| crystal | space group | method | calculated bandgap energy [eV] | experimental value |
|---|---|---|---|---|
| Ba$_2$YbCmO$_6$ | #225 | r2SCAN | 0.1 | - |
| CuGeAsS | R3m | HSE06 | 0.4 | - |
| NpMnO$_4$ | #65 | HSE06 | 0.7 | - |
| NpPbK$_2$Cl$_8$ | #10 | HSE06 | 2.0 | - |
| Rb$_2$TeSe$_2$ | #36 | r2SCAN+rVV10 | 1.0 | - |
| PdCo$_3$Hf$_8$ | #21 | r2SCAN | 0.0 | - |
| CrAlNiO$_4$ | #76 | HSE06 | 3.9 | - |
| IrBaO$_5$ | #2 | HSE06 | 1.4 | - |
| InSc$_3$Na$_4$S$_8$ | #166 | HSE06 | 2.3 | - |
| CuLa$_2$BaS$_5$ | #140 | HSE06 | 0.0 | - |
| CuMgYP$_2$ | #156 | HSE06 | 0.8 | - |
| Ruddlesden-Popper RuBa$_2$O$_4$ | - | HSE06 | 0.0 | - |
| TiBr$_2$ | #164 | HSE06 | 2.6 | - |
| PtS$_2$ | #227 | HSE06 | 2.1 | PtS2 (P-3m1): band gap = 0.95 eV (layer-type structure) |
| BiZrCa | #139 | r2SCAN+rVV10 | 0.0 | - |
| ordered Mg$_{0.25}$Zn$_{0.75}$Au | #123 | r2SCAN | 0.0 | - |